First-principles data

## CaAu2Zn3 (space group P6/mmm), 197Au Mössbauer spectrum
r2SCAN meta-GGA results
nuclear quadrupole splitting of Au: 1.89 mm/s
electric field gradient Vzz at Au: 17.7 ×10²¹ V/m²
electric field gradient asymmetry η at the gold nucleus: 0.24